Simulation summary

Within r²SCAN on HSE06 geometries, substitutional cadmium on the hafnium site (CdHf) in m-HfO<sub>2</sub> (charge -1, spin 1/2, about C1 symmetry, nucleus: Hf with 7 O at 1.98 to 2.31 Å, 4.69 Å from the atom with the most spin) (remark: this charge is never the stable one; the isotropic part lacks core polarization) is found to have a Hf-177 isotropic HFCC of 9.95 MHz and a dipolar ¹⁷⁷Hf hyperfine coupling constant T (A∥ = a<sub>iso</sub> + 2T) of 1.40 MHz.